| crystal | case | method | CBM depth below vacuum [eV] |
|---|---|---|---|
| ordered Sn0.5Ge0.5O | 2D sheet | PBE | 2.5 |
| CaH4ZnO4 | 2D sheet, both in-plane lattice constants changed by -1% | HSE06@PBE | 1.2 |